Relaxed structures from a DFT study of Ni on Al's site at the threading edge (a-type) dislocation in AlN (P63mc)

They can include metastable forms and reference structures, such as a clean host or a free molecule. Learned potentials proposed many of the starting structures, and made any amorphous part.

The defect in the perfect supercell (Al335N336Ni, net moment 3 μB), relaxed in r2SCAN:
672
Lattice="17.088 -18.8346 0 20.1949 18.8346 0 0 0 9.9566" pbc="T T T"
N 17.088 -17.041 1.934
N 15.531 -14.347 1.885
N 18.644 -14.347 1.885
N 21.75 -14.349 1.884
N 10.873 -11.659 1.884
N 13.979 -11.658 1.884
N 17.088 -11.659 1.883
N 20.197 -11.658 1.884
N 23.303 -11.659 1.884
N 9.32 -8.969 1.884
N 12.427 -8.968 1.884
N 15.534 -8.968 1.884
N 18.642 -8.968 1.884
N 21.749 -8.968 1.884
N 24.856 -8.969 1.884
N 7.767 -6.278 1.884
N 10.874 -6.278 1.884
N 13.981 -6.278 1.884
N 17.088 -6.278 1.884
N 20.195 -6.278 1.884
N 23.302 -6.278 1.884
N 26.409 -6.278 1.884
N 29.516 -6.278 1.884
N 6.214 -3.588 1.884
N 9.321 -3.587 1.884
N 12.428 -3.587 1.884
N 15.535 -3.587 1.884
N 18.642 -3.587 1.884
N 21.748 -3.588 1.884
N 24.855 -3.588 1.884
N 27.962 -3.588 1.884
N 31.069 -3.588 1.884
N 1.554 -0.901 1.885
N 4.661 -0.897 1.884
N 7.768 -0.897 1.884
N 10.874 -0.897 1.884
N 13.981 -0.897 1.884
N 17.088 -0.897 1.884
N 20.195 -0.897 1.884
N 23.302 -0.897 1.884
N 26.408 -0.897 1.884
N 29.515 -0.897 1.884
N 32.622 -0.897 1.883
N 35.728 -0.901 1.885
N 3.111 1.795 1.885
N 6.216 1.794 1.884
N 9.322 1.794 1.884
N 12.428 1.794 1.884
N 15.535 1.794 1.884
N 18.642 1.794 1.884
N 21.748 1.794 1.884
N 24.855 1.794 1.884
N 27.961 1.794 1.884
N 31.067 1.794 1.884
N 34.172 1.795 1.885
N 7.768 4.485 1.884
N 10.875 4.484 1.884
N 13.981 4.484 1.884
N 17.088 4.484 1.884
N 20.195 4.484 1.884
N 23.301 4.484 1.884
N 26.408 4.484 1.884
N 29.514 4.485 1.884
N 32.621 4.485 1.884
N 9.322 7.175 1.884
N 12.428 7.175 1.884
N 15.535 7.175 1.884
N 18.641 7.174 1.884
N 21.748 7.175 1.884
N 24.855 7.175 1.884
N 27.961 7.175 1.884
N 10.874 9.866 1.884
N 13.981 9.865 1.884
N 17.088 9.865 1.884
N 20.195 9.865 1.884
N 23.302 9.865 1.884
N 26.408 9.866 1.884
N 15.534 12.555 1.884
N 18.641 12.555 1.884
N 21.748 12.555 1.884
N 24.855 12.555 1.884
N 17.087 15.245 1.884
N 20.195 15.245 1.884
N 23.302 15.245 1.884
Al 13.979 -15.246 2.474
Al 17.088 -15.237 2.471
Al 20.197 -15.246 2.474
Al 12.427 -12.556 2.473
Al 15.533 -12.553 2.473
Al 18.643 -12.553 2.473
Al 21.749 -12.556 2.473
Al 10.874 -9.865 2.473
Al 13.98 -9.864 2.473
Al 17.088 -9.865 2.473
Al 20.196 -9.864 2.473
Al 23.302 -9.865 2.473
Al 26.409 -9.866 2.473
Al 9.321 -7.175 2.473
Al 12.427 -7.175 2.473
Al 15.534 -7.175 2.473
Al 18.641 -7.175 2.473
Al 21.749 -7.175 2.473
Al 24.855 -7.175 2.473
Al 27.962 -7.175 2.473
Al 4.661 -4.486 2.473
Al 7.767 -4.484 2.473
Al 10.874 -4.484 2.473
Al 13.981 -4.484 2.473
Al 17.088 -4.484 2.473
Al 20.195 -4.484 2.473
Al 23.302 -4.484 2.473
Al 26.409 -4.484 2.473
Al 29.515 -4.485 2.473
Al 3.109 -1.797 2.473
Al 6.214 -1.794 2.473
Al 9.321 -1.794 2.473
Al 12.428 -1.794 2.473
Al 15.535 -1.794 2.473
Al 18.642 -1.794 2.473
Al 21.748 -1.794 2.473
Al 24.855 -1.794 2.473
Al 27.962 -1.794 2.473
Al 31.069 -1.794 2.473
Al 34.174 -1.797 2.473
Al 1.562 0.892 2.471
Al 4.664 0.896 2.473
Al 7.769 0.897 2.473
Al 10.875 0.897 2.473
Al 13.981 0.897 2.473
Al 17.088 0.897 2.473
Al 20.195 0.897 2.473
Al 23.301 0.897 2.473
Al 26.408 0.897 2.473
Al 29.514 0.897 2.473
Al 32.619 0.896 2.473
Al 35.721 0.892 2.471
Al 6.215 3.588 2.473
Al 9.322 3.588 2.473
Al 12.428 3.587 2.473
Al 15.535 3.587 2.473
Al 18.642 3.587 2.473
Al 21.748 3.587 2.473
Al 24.855 3.587 2.473
Al 27.961 3.588 2.473
Al 31.068 3.588 2.473
Al 7.768 6.279 2.473
Al 10.875 6.278 2.473
Al 13.981 6.278 2.473
Al 17.088 6.278 2.473
Al 20.195 6.278 2.473
Al 23.302 6.278 2.473
Al 26.408 6.278 2.473
Al 29.515 6.279 2.473
Al 12.428 8.969 2.473
Al 15.534 8.968 2.473
Al 18.641 8.968 2.473
Al 21.748 8.968 2.473
Al 24.855 8.968 2.473
Al 27.962 8.969 2.473
Al 13.981 11.659 2.473
Al 17.088 11.659 2.473
Al 20.195 11.658 2.473
Al 23.302 11.659 2.473
Al 26.409 11.659 2.473
Al 15.534 14.349 2.473
Al 18.641 14.349 2.473
Al 21.748 14.349 2.473
Al 20.195 17.039 2.474
N 13.979 -15.246 4.372
N 17.088 -15.243 4.373
N 20.197 -15.246 4.372
N 12.427 -12.556 4.373
N 15.534 -12.554 4.372
N 18.642 -12.554 4.372
N 21.749 -12.556 4.373
N 10.874 -9.865 4.373
N 13.981 -9.865 4.373
N 17.088 -9.865 4.373
N 20.195 -9.865 4.373
N 23.302 -9.865 4.373
N 26.409 -9.866 4.373
N 9.321 -7.175 4.373
N 12.427 -7.175 4.373
N 15.534 -7.175 4.373
N 18.641 -7.175 4.373
N 21.749 -7.175 4.373
N 24.855 -7.175 4.373
N 27.962 -7.175 4.373
N 4.661 -4.485 4.373
N 7.767 -4.484 4.373
N 10.874 -4.484 4.373
N 13.981 -4.484 4.373
N 17.088 -4.484 4.373
N 20.195 -4.484 4.373
N 23.302 -4.484 4.373
N 26.409 -4.484 4.373
N 29.515 -4.485 4.373
N 3.108 -1.795 4.372
N 6.214 -1.794 4.373
N 9.321 -1.794 4.373
N 12.428 -1.794 4.373
N 15.535 -1.794 4.373
N 18.642 -1.794 4.373
N 21.748 -1.794 4.373
N 24.855 -1.794 4.373
N 27.962 -1.794 4.373
N 31.069 -1.794 4.373
N 34.175 -1.795 4.372
N 1.557 0.894 4.372
N 4.662 0.896 4.372
N 7.768 0.897 4.373
N 10.875 0.897 4.373
N 13.981 0.897 4.373
N 17.088 0.897 4.373
N 20.195 0.897 4.373
N 23.302 0.897 4.373
N 26.408 0.897 4.373
N 29.515 0.897 4.373
N 32.62 0.896 4.372
N 35.726 0.895 4.373
N 6.215 3.588 4.373
N 9.321 3.588 4.373
N 12.428 3.587 4.373
N 15.535 3.587 4.373
N 18.641 3.587 4.373
N 21.748 3.587 4.373
N 24.855 3.587 4.373
N 27.962 3.588 4.373
N 31.068 3.588 4.373
N 7.768 6.278 4.373
N 10.874 6.278 4.373
N 13.981 6.278 4.373
N 17.088 6.278 4.373
N 20.195 6.278 4.373
N 23.302 6.278 4.373
N 26.408 6.278 4.373
N 29.515 6.278 4.373
N 12.428 8.969 4.373
N 15.534 8.968 4.373
N 18.641 8.968 4.373
N 21.748 8.968 4.373
N 24.855 8.969 4.373
N 27.962 8.969 4.373
N 13.981 11.659 4.373
N 17.088 11.659 4.373
N 20.195 11.659 4.373
N 23.302 11.659 4.373
N 26.409 11.659 4.373
N 15.534 14.349 4.373
N 18.641 14.349 4.373
N 21.749 14.349 4.373
N 20.195 17.039 4.372
Al 17.088 -17.041 4.95
Al 15.532 -14.348 4.96
Al 18.643 -14.348 4.96
Al 21.75 -14.349 4.962
Al 10.874 -11.659 4.962
Al 13.98 -11.658 4.962
Al 17.088 -11.659 4.962
Al 20.196 -11.658 4.962
Al 23.303 -11.659 4.962
Al 9.32 -8.969 4.962
Al 12.427 -8.968 4.962
Al 15.534 -8.968 4.962
Al 18.642 -8.968 4.962
Al 21.749 -8.968 4.962
Al 24.856 -8.969 4.962
Al 7.767 -6.278 4.962
Al 10.874 -6.278 4.962
Al 13.981 -6.278 4.962
Al 17.088 -6.278 4.962
Al 20.195 -6.278 4.962
Al 23.302 -6.278 4.962
Al 26.409 -6.278 4.962
Al 29.516 -6.278 4.962
Al 6.214 -3.588 4.962
Al 9.321 -3.588 4.962
Al 12.428 -3.587 4.962
Al 15.535 -3.587 4.962
Al 18.642 -3.587 4.962
Al 21.748 -3.588 4.962
Al 24.855 -3.588 4.962
Al 27.962 -3.588 4.962
Al 31.069 -3.588 4.962
Al 1.554 -0.9 4.96
Al 4.661 -0.897 4.962
Al 7.768 -0.897 4.962
Al 10.874 -0.897 4.962
Al 13.981 -0.897 4.962
Al 17.088 -0.897 4.962
Al 20.195 -0.897 4.962
Al 23.302 -0.897 4.962
Al 26.408 -0.897 4.962
Al 29.515 -0.897 4.962
Al 32.622 -0.897 4.962
Al 35.729 -0.9 4.96
Al 3.11 1.794 4.96
Al 6.215 1.794 4.962
Al 9.321 1.794 4.962
Al 12.428 1.794 4.962
Al 15.535 1.794 4.962
Al 18.642 1.794 4.962
Al 21.748 1.794 4.962
Al 24.855 1.794 4.962
Al 27.961 1.794 4.962
Al 31.068 1.794 4.962
Al 34.173 1.794 4.96
Al 7.768 4.485 4.962
Al 10.875 4.484 4.962
Al 13.981 4.484 4.962
Al 17.088 4.484 4.962
Al 20.195 4.484 4.962
Al 23.302 4.484 4.962
Al 26.408 4.484 4.962
Al 29.515 4.485 4.962
Al 32.621 4.485 4.962
Al 9.321 7.175 4.962
Al 12.428 7.175 4.962
Al 15.535 7.175 4.962
Al 18.641 7.175 4.962
Al 21.748 7.175 4.962
Al 24.855 7.175 4.962
Al 27.962 7.175 4.962
Al 10.874 9.866 4.962
Al 13.981 9.865 4.962
Al 17.088 9.865 4.962
Al 20.195 9.865 4.962
Al 23.302 9.865 4.962
Al 26.409 9.866 4.962
Al 15.534 12.556 4.962
Al 18.641 12.555 4.962
Al 21.748 12.555 4.962
Al 24.855 12.556 4.962
Al 17.087 15.246 4.962
Al 20.195 15.245 4.962
Al 23.302 15.246 4.962
N 17.088 -17.041 6.852
N 15.532 -14.35 6.858
N 18.644 -14.35 6.858
N 21.75 -14.349 6.862
N 10.873 -11.659 6.862
N 13.98 -11.659 6.862
N 17.088 -11.66 6.862
N 20.196 -11.659 6.862
N 23.303 -11.659 6.862
N 9.32 -8.969 6.862
N 12.427 -8.968 6.862
N 15.535 -8.969 6.862
N 18.641 -8.969 6.862
N 21.749 -8.969 6.862
N 24.856 -8.969 6.862
N 7.767 -6.278 6.862
N 10.874 -6.278 6.862
N 13.981 -6.278 6.862
N 17.088 -6.278 6.862
N 20.195 -6.278 6.862
N 23.302 -6.278 6.862
N 26.409 -6.278 6.862
N 29.516 -6.278 6.862
N 6.214 -3.587 6.862
N 9.321 -3.587 6.862
N 12.428 -3.587 6.862
N 15.535 -3.587 6.862
N 18.642 -3.587 6.862
N 21.748 -3.588 6.862
N 24.855 -3.588 6.862
N 27.962 -3.588 6.862
N 31.069 -3.588 6.862
N 1.553 -0.9 6.858
N 4.66 -0.897 6.863
N 7.767 -0.897 6.862
N 10.874 -0.897 6.862
N 13.981 -0.897 6.862
N 17.088 -0.897 6.862
N 20.195 -0.897 6.862
N 23.302 -0.897 6.862
N 26.409 -0.897 6.862
N 29.516 -0.897 6.862
N 32.623 -0.897 6.862
N 35.73 -0.9 6.858
N 3.109 1.796 6.858
N 6.214 1.794 6.862
N 9.321 1.794 6.862
N 12.428 1.794 6.862
N 15.535 1.794 6.862
N 18.642 1.794 6.862
N 21.748 1.794 6.862
N 24.855 1.794 6.862
N 27.962 1.794 6.862
N 31.068 1.794 6.862
N 34.174 1.796 6.858
N 7.768 4.485 6.862
N 10.875 4.484 6.862
N 13.981 4.484 6.862
N 17.088 4.484 6.862
N 20.195 4.484 6.862
N 23.302 4.484 6.862
N 26.408 4.484 6.862
N 29.515 4.485 6.862
N 32.621 4.485 6.862
N 9.321 7.175 6.862
N 12.428 7.175 6.862
N 15.535 7.175 6.862
N 18.641 7.174 6.862
N 21.748 7.175 6.862
N 24.855 7.175 6.862
N 27.962 7.175 6.862
N 10.874 9.866 6.862
N 13.981 9.865 6.862
N 17.088 9.865 6.862
N 20.195 9.865 6.862
N 23.302 9.865 6.862
N 26.408 9.866 6.862
N 15.534 12.556 6.862
N 18.641 12.555 6.862
N 21.748 12.555 6.862
N 24.855 12.556 6.862
N 17.088 15.246 6.862
N 20.195 15.245 6.862
N 23.302 15.246 6.862
Al 17.088 -15.249 7.44
Al 1.552 0.898 7.44
Al 35.731 0.898 7.439
Al 20.195 17.04 7.45
Al 13.98 -15.246 7.45
Al 20.196 -15.247 7.45
Al 12.427 -12.556 7.451
Al 15.534 -12.557 7.451
Al 18.642 -12.557 7.451
Al 21.749 -12.556 7.451
Al 10.874 -9.865 7.451
Al 13.981 -9.865 7.451
Al 17.088 -9.866 7.451
Al 20.195 -9.865 7.451
Al 23.302 -9.865 7.451
Al 26.409 -9.866 7.451
Al 9.321 -7.175 7.451
Al 12.428 -7.175 7.451
Al 15.535 -7.175 7.451
Al 18.641 -7.175 7.451
Al 21.749 -7.175 7.451
Al 24.855 -7.175 7.451
Al 27.962 -7.175 7.451
Al 4.66 -4.485 7.451
Al 7.767 -4.484 7.451
Al 10.874 -4.484 7.451
Al 13.981 -4.484 7.451
Al 17.088 -4.484 7.451
Al 20.195 -4.484 7.451
Al 23.302 -4.484 7.451
Al 26.409 -4.484 7.451
Al 29.516 -4.484 7.451
Al 3.106 -1.794 7.451
Al 6.214 -1.794 7.452
Al 9.321 -1.794 7.451
Al 12.428 -1.794 7.451
Al 15.535 -1.794 7.451
Al 18.642 -1.794 7.451
Al 21.748 -1.794 7.451
Al 24.855 -1.794 7.451
Al 27.962 -1.794 7.451
Al 31.069 -1.794 7.452
Al 34.177 -1.794 7.451
Al 4.66 0.898 7.451
Al 7.768 0.897 7.451
Al 10.875 0.897 7.451
Al 13.981 0.897 7.451
Al 17.088 0.897 7.451
Al 20.195 0.897 7.451
Al 23.302 0.897 7.451
Al 26.408 0.897 7.451
Al 29.515 0.897 7.451
Al 32.623 0.898 7.451
Al 6.215 3.588 7.451
Al 9.322 3.588 7.451
Al 12.428 3.587 7.451
Al 15.535 3.587 7.451
Al 18.642 3.587 7.451
Al 21.748 3.587 7.451
Al 24.855 3.587 7.451
Al 27.961 3.588 7.451
Al 31.068 3.588 7.451
Al 7.768 6.279 7.451
Al 10.875 6.278 7.451
Al 13.981 6.278 7.451
Al 17.088 6.278 7.451
Al 20.195 6.278 7.451
Al 23.302 6.278 7.451
Al 26.408 6.278 7.451
Al 29.515 6.278 7.451
Al 12.428 8.969 7.451
Al 15.534 8.968 7.451
Al 18.641 8.968 7.451
Al 21.748 8.968 7.451
Al 24.855 8.969 7.451
Al 27.962 8.969 7.451
Al 13.981 11.659 7.451
Al 17.088 11.659 7.451
Al 20.195 11.659 7.451
Al 23.302 11.659 7.451
Al 26.409 11.659 7.451
Al 15.534 14.35 7.451
Al 18.641 14.349 7.451
Al 21.748 14.349 7.451
N 17.088 -15.2 9.334
N 1.594 0.874 9.333
N 35.689 0.873 9.334
N 13.977 -15.245 9.351
N 20.199 -15.245 9.351
N 12.426 -12.555 9.351
N 15.531 -12.553 9.351
N 18.645 -12.553 9.351
N 21.75 -12.555 9.351
N 10.874 -9.865 9.351
N 13.98 -9.864 9.351
N 17.088 -9.866 9.351
N 20.196 -9.864 9.351
N 23.302 -9.865 9.351
N 26.409 -9.866 9.351
N 9.321 -7.175 9.351
N 12.427 -7.174 9.351
N 15.534 -7.175 9.351
N 18.641 -7.175 9.351
N 21.749 -7.174 9.351
N 24.855 -7.175 9.351
N 27.962 -7.175 9.351
N 4.661 -4.486 9.351
N 7.767 -4.484 9.351
N 10.874 -4.484 9.351
N 13.981 -4.484 9.351
N 17.088 -4.484 9.351
N 20.195 -4.484 9.351
N 23.302 -4.484 9.351
N 26.409 -4.484 9.351
N 29.515 -4.485 9.351
N 3.108 -1.798 9.351
N 6.214 -1.794 9.351
N 9.321 -1.794 9.351
N 12.428 -1.794 9.351
N 15.535 -1.794 9.351
N 18.642 -1.794 9.351
N 21.748 -1.794 9.351
N 24.855 -1.794 9.351
N 27.962 -1.794 9.351
N 31.069 -1.794 9.351
N 34.175 -1.798 9.351
N 4.665 0.898 9.351
N 7.769 0.897 9.351
N 10.875 0.897 9.351
N 13.981 0.897 9.351
N 17.088 0.897 9.351
N 20.195 0.897 9.351
N 23.301 0.897 9.351
N 26.408 0.897 9.351
N 29.514 0.897 9.351
N 32.618 0.898 9.351
N 6.216 3.588 9.351
N 9.322 3.588 9.351
N 12.428 3.587 9.351
N 15.535 3.587 9.351
N 18.642 3.587 9.351
N 21.748 3.587 9.351
N 24.855 3.587 9.351
N 27.961 3.588 9.351
N 31.067 3.588 9.351
N 7.768 6.279 9.351
N 10.875 6.278 9.351
N 13.981 6.278 9.351
N 17.088 6.278 9.351
N 20.195 6.278 9.351
N 23.302 6.278 9.351
N 26.408 6.278 9.351
N 29.515 6.279 9.351
N 12.428 8.969 9.351
N 15.534 8.968 9.351
N 18.641 8.968 9.351
N 21.748 8.968 9.351
N 24.855 8.968 9.351
N 27.962 8.969 9.351
N 13.981 11.659 9.351
N 17.088 11.658 9.351
N 20.195 11.658 9.351
N 23.302 11.659 9.351
N 26.409 11.659 9.351
N 15.534 14.349 9.351
N 18.641 14.348 9.351
N 21.749 14.348 9.351
N 20.195 17.036 9.351
Ni 17.088 -17.041 9.939
Al 15.526 -14.347 9.945
Al 18.651 -14.347 9.945
Al 21.752 -14.348 9.94
Al 10.873 -11.659 9.94
Al 13.979 -11.657 9.941
Al 17.088 -11.66 9.94
Al 20.197 -11.657 9.941
Al 23.303 -11.658 9.94
Al 9.32 -8.968 9.94
Al 12.427 -8.968 9.94
Al 15.534 -8.969 9.94
Al 18.641 -8.969 9.94
Al 21.749 -8.968 9.94
Al 24.856 -8.968 9.94
Al 7.767 -6.278 9.94
Al 10.874 -6.278 9.94
Al 13.981 -6.278 9.94
Al 17.088 -6.278 9.94
Al 20.195 -6.278 9.94
Al 23.302 -6.278 9.94
Al 26.409 -6.278 9.94
Al 29.516 -6.278 9.94
Al 6.214 -3.588 9.94
Al 9.321 -3.587 9.94
Al 12.428 -3.587 9.94
Al 15.535 -3.587 9.94
Al 18.642 -3.587 9.94
Al 21.748 -3.588 9.94
Al 24.855 -3.588 9.94
Al 27.962 -3.588 9.94
Al 31.069 -3.588 9.94
Al 1.551 -0.907 9.945
Al 4.66 -0.897 9.94
Al 7.767 -0.897 9.94
Al 10.874 -0.897 9.94
Al 13.981 -0.897 9.94
Al 17.088 -0.897 9.94
Al 20.195 -0.897 9.94
Al 23.302 -0.897 9.94
Al 26.408 -0.897 9.94
Al 29.515 -0.897 9.94
Al 32.623 -0.897 9.94
Al 35.731 -0.906 9.945
Al 3.114 1.8 9.945
Al 6.217 1.795 9.941
Al 9.322 1.794 9.94
Al 12.428 1.794 9.94
Al 15.535 1.794 9.94
Al 18.642 1.794 9.94
Al 21.748 1.793 9.94
Al 24.855 1.794 9.94
Al 27.961 1.794 9.94
Al 31.066 1.794 9.941
Al 34.169 1.8 9.945
Al 7.769 4.485 9.94
Al 10.875 4.484 9.94
Al 13.981 4.484 9.94
Al 17.088 4.484 9.94
Al 20.195 4.484 9.94
Al 23.301 4.484 9.94
Al 26.408 4.484 9.94
Al 29.514 4.485 9.94
Al 32.619 4.486 9.94
Al 9.322 7.175 9.94
Al 12.428 7.175 9.94
Al 15.535 7.175 9.94
Al 18.641 7.174 9.94
Al 21.748 7.174 9.94
Al 24.855 7.175 9.94
Al 27.961 7.175 9.94
Al 10.874 9.866 9.94
Al 13.981 9.865 9.94
Al 17.088 9.865 9.94
Al 20.195 9.865 9.94
Al 23.302 9.865 9.94
Al 26.409 9.865 9.94
Al 15.534 12.555 9.94
Al 18.641 12.554 9.94
Al 21.748 12.555 9.94
Al 24.856 12.555 9.94
Al 17.087 15.244 9.941
Al 20.195 15.243 9.94
Al 23.303 15.244 9.941
